Calculated properties

| crystal | theory | remark | result |
|---|---|---|---|
| Yb on BP(001) | r2SCAN with HSE06 band edges | this method failed a lab check: a barrier's change between two contacts on one III–V crystal; this method failed a lab check: a barrier's change between two nitrides or other such compounds on Si or Ge | Schottky barrier Φ$_n$ 0.77 eV; Schottky barrier Φ$_p$ 1.18 eV |
| interface between Lu and Si (111) | r2SCAN | - | interface energy -1.78 J m-2 |
| Fm-3m La(111) on Fm-3m Li2S(110) | r2SCAN+rVV10 | - | minimum distance across the interface d$_{min}$ 3.02 Å; dipole-induced potential shift at the interface 0.96 eV |
| F-43m CdTe(110) on P-4m2 InGaSb2(100) [zincblende (110)] | r2SCAN+rVV10 with dielectric-dependent hybrid r2SCAN band edges | not checked against measurements | band offset VBM(film) − VBM(substrate) -1.05 eV; band offset CBM(film) − CBM(substrate) 0.51 eV |